First-principles data

Formula; Symmetry; Case; Method; Remark; Result
m-hafnium(IV) oxide; -; Y–S complex (Y_Hf–S_O), charge 0, spin 1/2, on the O site with 3 Hf at a mean 2.08 Å, about C1 symmetry, nucleus: O with 3 Hf at 2.08 to 2.15 Å, 2.56 Å from the atom with the most spin; PBEsol on HSE06 geometries; this charge is never the stable one; "a_iso(¹⁷O) -6.26 MHz; ¹⁷O dipolar hyperfine coupling T (A∥ = a_iso + 2T) -6.64 MHz; ¹⁷O nuclear quadrupole coupling e²Qq/h -1.12 MHz; net spin within the atom's Voronoi cell 0.042 electrons"
α-cristobalite SiO2(101) with 4.9 single silanols per nm²; -; "band of the Si-O stretch of OH bonded to Si (mixed with the motion of the slab's own bonds; one mode per cell) at the reacting site after the step O-Hf(OMe)3* + H2S → O-Hf(OMe)2(SH)* + MeOH (earlier: Hf(OMe)4 monomer binds at O-H and loses OMe as MeOH), 1.6 nm² cell"; rev-vdW-DF2; "not checked against measurements; the product may have lower forms"; IR intensity per cell with the field normal to the surface 17 km/mol
the gas-phase ligand exchange RhCl(PF3)2 + SiH2I2 → RhI(PF3)2 + SiH2ClI; -; -; PBE0-D3(BJ)//ωB97X-D3(BJ); "not checked against measurements; the saddle lies below the separated products"; activation enthalpy ΔH‡ at 298 K for the singlet pathway from isolated reactants -67.4 kJ/mol
Al(acac)(CH3)2 adsorbed on Mo(111); -; acac: acetylacetonate; r2SCAN+rVV10//rev-vdW-DF2; the same calculation in rev-vdW-DF2 missed its lab check on binding energies; "harmonic-oscillator adsorption free energy at 10 Pa, 200 °C -2.48 eV; harmonic-oscillator adsorption free energy at 10 Pa, 300 °C -2.15 eV; harmonic-oscillator adsorption free energy at 10 Pa, 400 °C -1.81 eV"
diamond cubic elemental silicon; Fd-3m; F–Pt complex (F_i–Pt_Si), spin magnetic moments of 0 and 1 μB in charge states +1 and 0, respectively, metastable in charge state +1; HISS; such values missed their lab check; "E(q = +1, Req of q = 0) − E(q = +1, Req of q = +1) 0.13 eV; electron–phonon coupling strength (Huang–Rhys factor) in charge state +1, from the geometry of charge state 0 6.4; energy of the effective phonon mode at charge +1, 1D configuration coordinate for the +1/0 transition 21 meV; E(q = 0, Req of q = +1) − E(q = 0, Req of q = 0) 0.13 eV; electron–phonon coupling strength (Huang–Rhys factor) in charge state 0, from the geometry of charge state +1 6.3; energy of the effective phonon mode at charge 0, 1D configuration coordinate for the +1/0 transition 21 meV"
gas-phase proton-transfer reaction W(CH3)6 + CH3OH → W(CH3O)(CH3)5 + CH4; -; -; transition-state theory with Eckart tunneling on ωB97M-V//ωB97X-D3(BJ); this method missed its lab check on rates; "log₁₀ of the rate coefficient in cm³ molecule⁻¹ s⁻¹ at 100 °C in the high-pressure limit -21.3; log₁₀ of the rate coefficient in cm³ molecule⁻¹ s⁻¹ at 200 °C in the high-pressure limit -20.2; log₁₀ of the rate coefficient in cm³ molecule⁻¹ s⁻¹ at 300 °C in the high-pressure limit -19.3; log₁₀ of the rate coefficient in cm³ molecule⁻¹ s⁻¹ at 400 °C in the high-pressure limit -18.7"
diamond(111) fully capped with H (one H per top C, 1.0 ML); -; etch step (*C)3CH + H(g) → (*C)2CH2 + *C• (H• breaking the C-C back bond), periodic slab with a lateral area of 0.88 nm²; r2SCAN+rVV10; -; "Δμz per cell (TS − initial surface, z pointing out of the surface) -0.06 e Å; change in outward dipole moment per cell from the initial surface to the adsorbed products -0.01 e Å"
yttrium and tantalum co-doped Hf0.5Zr0.5O2, antipolar orthorhombic phase (Pbca), at 6.25% and 6.25% of cation sites, respectively; -; Hf14Zr14Y2Ta2O64 SQS supercell, one configuration, matched to the polar phase's (001) plane at 0% biaxial strain, own lowest-energy orientation; DFT-LDA; not checked against measurements; "minimum pseudocubic lattice parameter 4.982 Å; pseudocubic lattice parameter bpc, with apc ≤ bpc ≤ cpc 5.007 Å; longest edge of the pseudocubic cell 5.202 Å"
wurtzite GaN; P63mc; S on N's site next to a vacancy of N, net spin 0 μB at charge +2 and 1 μB at charge +1; r2SCAN meta-GGA; "the pair isn't bound at some charges; such values missed their lab check"; emission linewidth at 0 K for hole capture by the +1 charge state 0.37 eV
α-In2Se3-prototype In2S3 bilayer (top layer fourfold side down, bottom layer fourfold side up) sliding from AcBbA BcCaB to AcBbA CaAbC; -; under a normal load of 8 GPa, stacking sequence read from the bottom, uppercase = anion; DFT-LDA; "not checked against measurements; a layer's own planes slip at some shifts, so it may keep its form only by symmetry"; "cell parameter a (kept at the isolated-layer value) 3.824 Å; change in the electrostatic potential jump, upper minus lower vacuum -64.4 mV; switchable 2D polarization (half the absolute change in out-of-plane dipole moment per unit area) 0.285 pC/m"
amorphous In-Ga-Zn oxide (In:Ga:Zn = 2:1:1); -; O atom (neighbours Ga at 1.83 Å (which has 4 O), In at 2.10 Å (6 O), In at 2.21 Å (6 O)), defect-free, quenched sample 5, 1 eV broadening, energy scale calibrated to ZnO's measured peak; r2SCAN with a full core hole; "such values missed their lab check; a learned potential made the glass"; "photon energy at which the O K-edge absorption cross section first reaches 0.25 Mb 531.86 eV; normalized first moment of the O K-edge XAS spectrum over 528–548 eV 538.33 eV; position of the 1st of 3 absorption peaks at the O K edge 533.6 eV; photon energy of O K-edge absorption peak 2 of 3 538.6 eV; O K-edge XANES peak position (peak 3 of 3) 541.6 eV"
splitting in aqueous solution, by the F⁻ anion with the NH4⁺ cation, of the Si–N bond in the Si(NHSiH3)F2-NHSiH3 cluster used to model silicon nitride; -; associative reaction path, 1 M etchant as a preformed complex, 3 added explicit waters; r2SCAN-D4/SMD//B3LYP-D4; "this method missed its lab check; the change with temperature is unreliable; a lower path may exist; ωB97M-V's Si-N barriers are far below those from measured etch rates"; log10(k_Eyring/s⁻¹) per bond at 80 °C with 1 mol/L pre-associated etchant 4.8